With HSE06, we obtain for CuAlSn2As4 in I-4 a formation energy from the elements of -0.2 eV/atom.

As measured, Zn(CN)2 (phase not stated) has a formation enthalpy of 0.199 eV/atom (single crystal, 298.15 K). With r²SCAN, we obtain for cubic Zn(CN)2 in P-43m a formation energy from the elements of 0.2 eV/atom.